DFT results

vacuum-separated HfO2 (111) slab containing 5 cation planes and constructed from the non-centrosymmetric orthorhombic structure (space group Pca2_1), c-axis polarization, 45 Å² cell, 4 H2O added to each surface, 1 H⁺ relocated from the positively poled to the negatively poled surface by r²SCAN on r²SCAN+rVV10 geometries (remark: not checked against measurements; some molecules are loosely bound and turn easily; sensitive to the arrangement of H) => vacuum level at the polarization's positive face minus that at its negative face 1.00 eV
vacuum-separated ZrO2 (011) slab containing 8 cation planes and constructed from the non-centrosymmetric orthorhombic structure (space group Pca2_1), 1 N on O sites at the positive face and as many added H⁺ at the negative face per 38 Å² cell, polar c axis by r²SCAN+rVV10 (remark: not checked against measurements; sensitive to the arrangement of H) => vacuum level at the polarization's positive face minus that at its negative face 0.21 eV